Simulation summary

Q: What does PBEsol ΔSCF on HSE06 geometries give for a Ga atom (bonded to 3 N at 1.95 to 2.00 Å; 1.9 Å from the defect's centre; 4.1 Å into the GaN from the interface at the N face (000-1) of GaN) at an N vacancy (charge 0; spin moment 1 μB; 3.6 Å into the GaN from the interface at the N face (000-1) of GaN) in a stack of pseudomorphic Al0.25Ga0.75N on GaN(0001) (remark: atoms' shifts narrowly missed their lab check; one small model of the interface; the alloy is an ordered stand-in; the mean of any spin-split line; includes a move of the unpaired electrons, which photoemission may not show)?
A: The Ga 2p core-level shift relative to the same atom in the defect-free structure is -0.21 eV.

Task: estimate the r²SCAN ΔSCF result for a Ga atom (neighbours O at 1.86, 1.86 and 1.87 Å; H at 1.53 Å; nearest metal Ga at 2.94 Å; 1.53 Å from the defect) at an O vacancy holding one H (charge -1; as H on metal; the missing O was bonded to 3 Ga; nearest metals Ga at 1.8 Å, Ga at 1.8 Å, Ga at 2.0 Å, Ga at 3.3 Å and Ga at 3.6 Å) in amorphous In-Ga oxide (In:Ga = 1:5) (remark: not checked against measurements; a learned potential made the glass; metals trap two of the electrons, and in HSE06 such forms are almost never as stable as charge +1; without the cell's charged background, about 0.2 eV higher per unit of positive charge).
Answer: ΔBE(Ga 2p) relative to the Ga mean in the defect-free film -0.49 eV

Task: estimate the r²SCAN ΔSCF on HSE06 geometries result for a Ga atom (bonded to 3 N at 1.87 to 1.89 Å; 0.0 Å from the defect's centre; 1.2 Å into the GaN from the interface at the Ga face (0001) of GaN) at a Ga dangling bond (backed by three N) (charge +1; 1.2 Å into the GaN from the interface at the Ga face (0001) of GaN) in a stack of GaN(0001)–Al2SiO5 interface structure (remark: atoms' shifts narrowly missed their lab check; one small model of the interface).
Answer: Ga 2p core-level shift relative to the same atom in the defect-free structure 1.67 eV

Task: estimate the HSE06 ΔSCF on r²SCAN geometries result for a Ga atom (with a share of the trapped electrons; neighbours O at 1.93, 1.95 and 2.14 Å; H at 1.80 Å; nearest metal Ga at 2.47 Å; 1.28 Å from the defect) at an O vacancy holding one H (charge -1; as H on metal; the missing O was bonded to 2 Ga and 1 Zn; nearest metals Ga at 1.3 Å, Ga at 1.7 Å, Zn at 2.1 Å, Ga at 3.0 Å and Ga at 3.5 Å) in amorphous mixed oxide of indium, gallium and zinc in the atomic proportions 1:4:1 (remark: not checked against measurements; a learned potential made the glass; metals trap two of the electrons, and in HSE06 such forms are almost never as stable as charge +1; without the cell's charged background, about 0.2 eV higher per unit of positive charge).
Answer: ΔBE(Ga 2p) relative to the Ga mean in the defect-free film -0.51 eV